DFT results

Formula & Symmetry & Case & Theory & Remark & Result & experiment \\
\hline
Y4CuIn(0 1 0) slab & P2_1/m, No. 11 & 13.9 Å slab & PET-OMat-S (machine-learned potential) & - & surface energy 0.94 J/m² & - \\
Ga2TeSe & P-6m2 & As substituting for Te, 1 in 8 & PET-OMat-S+D3(BJ) (machine-learned potential) & - & substitution energy 0.70 eV & - \\
CuAu2Te4 & C2/m, No. 12 & - & DFT (PBEsol) & without LO-TO splitting & highest zone-center phonon 168 cm⁻¹ & - \\
ordered Ta1.5Nb0.5CN(11-20) slab & P-6m2, No. 187 & 4.5 Å slab & DFT (PBEsol) & - & work function 4.16 eV & - \\
Zr5C4O & C2/m, No. 12 & C-site N (NC) (site 1 of 2), 1 out of 12 & BEEF-vdW & - & density of states within about 0.4 eV of the Fermi level 0.307 states/eV per atom & - \\
Nb2CoSi2(0 0 1) slab & C2/m, No. 12 & 15.9 Å slab & DFT (r2SCAN) & - & work function 3.87 eV & - \\
Mg4ZnSn3(1 1 0) slab & P4/mmm, No. 123 & 6.8 Å slab & hybrid DFT (HSE06) & - & calculated band gap 0.00 eV & - \\
RhCoAl2 & Fm-3m, No. 225 & neutral Rh-on-Co antisite defect (RhCo), 32 atoms per supercell & hybrid DFT (HSE06) & doubtful & density of states within about 0.4 eV of the Fermi level 0.216 states/eV per atom & - \\
Y8P3S4 & C2/m, No. 12 & - & BEEF-vdW & - & density of states within about 0.4 eV of the Fermi level 0.376 states/eV per atom & - \\
tetragonal perovskite potassium niobate & - & - & CAM-B3LYP & - & calculated widest gap near the Fermi level 6.021 eV; calculated gap between filled and empty levels 6.021 eV & - \\
aluminum sulfide & C2/m, No. 12 & - & DFT (r2SCAN) & - & formation energy -1.24 eV per atom & Al2S3 (P61): formation enthalpy -724 kJ/mol (single crystal, 298 K) \\
ZnMoO4 & P2/c & Mg substituting for Mo, 1 in 4 & DD-RSH-CAM & doubtful & calculated widest gap near the Fermi level 1.101 eV & undoped ZnMoO4 (wolframite, P2/c): band gap 3.22 eV \\
Al2AsSb & Pm & Cd substituting for Al (site 5 of 6), 8.33% Cd & DFT (PBEsol) & - & calculated gap between filled and empty levels 0.000 eV & - \\
CuTiGe & I4/mmm & Ga substituting for Ge, 1 in 18 & hybrid DFT (HSE06) & - & density of states within about 0.4 eV of the Fermi level 0.300 states/eV per atom & - \\
Ca3InGa & Cmcm, No. 63 & - & r²SCAN+D4 & - & density of states within about 0.2 eV of the Fermi level 0.462 states/eV per atom & - \\
NbCoTe2 & P3m1 & sheet, 1 layer & HSE03 & doubtful & electron affinity 4.41 eV & - \\